First-principles data

Calculations on Sr$_2$RuRhSi$_2$ (space group P-4m2, no. 115) with WC (remark: doubtful: it includes the strain energy of another functional's geometry) yield a ΔH$_f$ of -0.69 eV per atom.